Within hybrid DFT (HSE06), SnMnAg$_2$S$_4$ [I-4, No. 82] is found to have an electronic permittivity of 5.82, a refractive index of 2.41, a birefringence of 0.016, a reflectance below the gap of 0.171 and an electronic polarisability of 27.8 Å³ per formula unit.

SnTiMn$_2$O$_6$ [R3, No. 146] was studied in hybrid DFT (HSE06), where its electronic permittivity equals 4.70, its refractive index equals 2.17, its birefringence equals 0.053, its reflectance below the gap equals 0.136 and its electronic polarisability equals 14.8 Å³ per formula unit.

Within DFT (r2SCAN), Sc$_5$CuSe$_8$ [F-43m, No. 216] is found to have an electronic permittivity of 8.12, an ionic permittivity of 7.10, a refractive index of 2.85, a birefringence of 0.000, a reflectance below the gap of 0.231 and an electronic polarisability of 57.2 Å³ per formula unit.

Within hybrid DFT (HSE06), IrHfSr2O6 [C2/m] is found to have an electronic permittivity of 5.14, a refractive index of 2.27, a birefringence of 0.059, a reflectance below the gap of 0.151 and an electronic polarisability of 17.9 Å³ per formula unit.

La2CuMnO6 [C2/m] was studied in hybrid DFT (HSE06), where its electronic permittivity equals 5.75, its refractive index equals 2.40, its birefringence equals 0.088, its reflectance below the gap equals 0.169 and its electronic polarisability equals 17.3 Å³ per formula unit.

SnZnBaS$_4$ [Fdd2, No. 43] was studied in r2SCAN and r2SCAN+rVV10, where its electronic permittivity equals 4.92, its ionic permittivity equals 3.61, its refractive index equals 2.22, its birefringence equals 0.214, its reflectance below the gap equals 0.143 and its electronic polarisability equals 25.1 Å³ per formula unit.

As measured, BaAl2O4 (P63) has a refractive index of 1.683 (at 589 nm). Within hybrid DFT (HSE06), BaAl2O4 [P212121] is found to have an electronic permittivity of 2.77, a refractive index of 1.67, a birefringence of 0.006, a reflectance below the gap of 0.062 and an electronic polarisability of 9.24 Å³ per formula unit.

BeGeAsP [Cc, No. 9] was studied in hybrid DFT (HSE06), where its electronic permittivity equals 9.85, its refractive index equals 3.14, its birefringence equals 0.054, its reflectance below the gap equals 0.267 and its electronic polarisability equals 13.2 Å³ per formula unit.

La3BiCu2O8 [P4mm] was studied in hybrid DFT (HSE06), where its electronic permittivity equals 5.20, its refractive index equals 2.28, its birefringence equals 0.254, its reflectance below the gap equals 0.152 and its electronic polarisability equals 27.7 Å³ per formula unit.

Within DFT (r2SCAN), MgCN$_2$ [R-3m, No. 166] is found to have an electronic permittivity of 3.21, an ionic permittivity of 4.87, a refractive index of 1.79, a birefringence of 0.505, a reflectance below the gap of 0.080 and an electronic polarisability of 4.40 Å³ per formula unit.

Within DFT (r2SCAN), BiAg$_3$S$_3$ [R3c, No. 161] is found to have an electronic permittivity of 8.50, an ionic permittivity of 6.84, a refractive index of 2.92, a birefringence of 0.105, a reflectance below the gap of 0.239 and an electronic polarisability of 27.2 Å³ per formula unit.

Within hybrid DFT (HSE06), Ag$_2$SeO$_3$ [P2$_1$/c, No. 14] is found to have an electronic permittivity of 4.08, a refractive index of 2.02, a birefringence of 0.075, a reflectance below the gap of 0.114 and an electronic polarisability of 10.6 Å³ per formula unit.

Within r2SCAN and r2SCAN+rVV10, Sr$_3$Te$_2$S [P-3m1, No. 164] is found to have an electronic permittivity of 5.11, an ionic permittivity of 5.50, a refractive index of 2.26, a birefringence of 0.013, a reflectance below the gap of 0.149 and an electronic polarisability of 27.7 Å³ per formula unit.

Within r2SCAN and r2SCAN+rVV10, Tl4O3 [P21/m] is found to have an electronic permittivity of 8.53, an ionic permittivity of 28.2, a refractive index of 2.92, a birefringence of 0.061, a reflectance below the gap of 0.240 and an electronic polarisability of 23.1 Å³ per formula unit.

InLa$_5$S$_8$ [I-4, No. 82] was studied in hybrid DFT (HSE06), where its electronic permittivity equals 7.70, its refractive index equals 2.77, its birefringence equals 0.037, its reflectance below the gap equals 0.221 and its electronic polarisability equals 56.6 Å³ per formula unit.

MgFeGa4O8 [Cm] was studied in r2SCAN+U and HSE06, where its electronic permittivity equals 3.64, its ionic permittivity equals 6.98, its refractive index equals 1.91, its birefringence equals 0.003, its reflectance below the gap equals 0.098 and its electronic polarisability equals 16.3 Å³ per formula unit.

BiGa$_3$B$_4$O$_{12}$ [R32, No. 155] was studied in hybrid DFT (HSE06), where its electronic permittivity equals 3.58, its refractive index equals 1.89, its birefringence equals 0.094, its reflectance below the gap equals 0.095 and its electronic polarisability equals 21.6 Å³ per formula unit.

Within hybrid DFT (HSE06), Zn$_2$Sr$_2$O$_2$SeS [P3m1, No. 156] is found to have an electronic permittivity of 4.39, a refractive index of 2.10, a birefringence of 0.188, a reflectance below the gap of 0.125 and an electronic polarisability of 20.2 Å³ per formula unit.

Ba2AgBi [Fm-3m] was studied in hybrid DFT (HSE06), where its electronic permittivity equals 25.5, its refractive index equals 5.05, its birefringence equals 0.000, its reflectance below the gap equals 0.448 and its electronic polarisability equals 30.9 Å³ per formula unit.

Within r2SCAN and r2SCAN+rVV10, Sb$_2$F$_7$ [P2$_1$/m, No. 11] is found to have an electronic permittivity of 2.66, an ionic permittivity of 18.7, a refractive index of 1.63, a birefringence of 0.116, a reflectance below the gap of 0.057 and an electronic polarisability of 11.3 Å³ per formula unit.

Within hybrid DFT (HSE06), TmSr$_2$SbO$_6$ [P2$_1$/c, No. 14] is found to have an electronic permittivity of 3.57, a refractive index of 1.89, a birefringence of 0.008, a reflectance below the gap of 0.095 and an electronic polarisability of 15.2 Å³ per formula unit.

InS [Pnnm, No. 58] was studied in hybrid DFT (HSE06), where its electronic permittivity equals 7.48, its refractive index equals 2.73, its birefringence equals 0.423, its reflectance below the gap equals 0.216 and its electronic polarisability equals 8.11 Å³ per formula unit.

Within hybrid DFT (HSE06), TaSrF$_7$ [P2$_1$/m, No. 11] is found to have an electronic permittivity of 2.31, a refractive index of 1.52, a birefringence of 0.024, a reflectance below the gap of 0.043 and an electronic polarisability of 8.55 Å³ per formula unit.

Ba$_3$BP$_3$O$_{12}$ [Ibca, No. 73] was studied in DFT (r2SCAN), where its electronic permittivity equals 2.68, its ionic permittivity equals 6.79, its refractive index equals 1.64, its birefringence equals 0.031, its reflectance below the gap equals 0.058 and its electronic polarisability equals 24.3 Å³ per formula unit.

Within DFT (r2SCAN), AlAg$_2$AsS$_4$ [P1, No. 1] is found to have an electronic permittivity of 6.65, an ionic permittivity of 4.39, a refractive index of 2.58, a birefringence of 0.148, a reflectance below the gap of 0.195 and an electronic polarisability of 28.3 Å³ per formula unit.

Within hybrid DFT (HSE06), ZrBa$_2$O$_4$ [Pbam, No. 55] is found to have an electronic permittivity of 3.89, a refractive index of 1.97, a birefringence of 0.055, a reflectance below the gap of 0.107 and an electronic polarisability of 13.9 Å³ per formula unit.

UK$_2$O$_4$ [I4/mmm, No. 139] was studied in hybrid DFT (HSE06), where its electronic permittivity equals 3.25, its refractive index equals 1.80, its birefringence equals 0.165, its reflectance below the gap equals 0.082 and its electronic polarisability equals 12.7 Å³ per formula unit.

K$_2$GeAs$_2$ [Ibam, No. 72] was studied in hybrid DFT (HSE06), where its electronic permittivity equals 5.92, its refractive index equals 2.43, its birefringence equals 0.629, its reflectance below the gap equals 0.174 and its electronic polarisability equals 22.4 Å³ per formula unit.

LaGaP$_2$O$_8$ [P-3, No. 147] was studied in DFT (r2SCAN), where its electronic permittivity equals 3.20, its ionic permittivity equals 14.1, its refractive index equals 1.79, its birefringence equals 0.005, its reflectance below the gap equals 0.080 and its electronic polarisability equals 14.3 Å³ per formula unit.

MoCa$_3$O$_6$ [P2$_1$/c, No. 14] was studied in DFT (r2SCAN), where its electronic permittivity equals 4.40, its ionic permittivity equals 24.7, its refractive index equals 2.10, its birefringence equals 0.049, its reflectance below the gap equals 0.125 and its electronic polarisability equals 16.2 Å³ per formula unit.

Within DFT (r2SCAN), Sr$_5$As$_3$O$_{12}$Cl [P6$_3$/m, No. 176] is found to have an electronic permittivity of 2.98, an ionic permittivity of 7.16, a refractive index of 1.73, a birefringence of 0.001, a reflectance below the gap of 0.071 and an electronic polarisability of 31.2 Å³ per formula unit.

TiLa$_2$SrN$_4$ [Cmcm, No. 63] was studied in hybrid DFT (HSE06), where its electronic permittivity equals 6.52, its refractive index equals 2.55, its birefringence equals 0.103, its reflectance below the gap equals 0.191 and its electronic polarisability equals 21.9 Å³ per formula unit.